Co3Ir [P-6m2]; r²SCAN (remark: doubtful: it includes the strain energy of another functional's geometry); formation energy: 0.1 eV per atom
Sc5PSe4 [I4/m], (100) surface, 4.3 Å thick; PBEsol; WF: 3.2 eV
SnMnNa2Br6 [R3], neutral bromine-on-tin antisite defect, 40-atom simulation cell; r²SCAN (remark: doubtful); net magnetic moment of the simulation cell (spin only): 17 μ_B; largest on-site spin moment: 4.547 μ_B
Ni7PtCo2Fe2 [P4/mmm], lead on the platinum site, sublattice concentration 1/4; PBEsol; substitutional energy: 0.9 eV
Ba4Sb3 [I-43d], neutral native antimony interstitial, 28-atom simulation cell; HSE06; mean density of states in a window of roughly ±0.4 eV centred on E_F: 0.287 states/eV per atom
Cu2YBaGe2 [P-3m1], neutral oxygen interstitial, 24-atom simulation cell; HSE06; mean density of states in a window of roughly ±0.4 eV centred on E_F: 0.262 states/eV per atom
SnZrSr2O6 [P2_1/c], indium on the tin site, sublattice concentration 1/4; HSE06; calculated widest gap in the density of states around E_F: 5.229 eV; calculated electronic gap between occupied and empty levels: 0.000 eV; net magnetic moment of the simulation cell (spin only): 1 μ_B; largest on-site spin moment: 0.149 μ_B
Pt5Pd3Mo4 [C2]; r²SCAN; mean density of states in a window of roughly ±0.4 eV centred on E_F: 0.600 states/eV per atom; energy relative to the composition-weighted average of MoPt2 and MoPd2 in their Immm forms: -20.11 meV per atom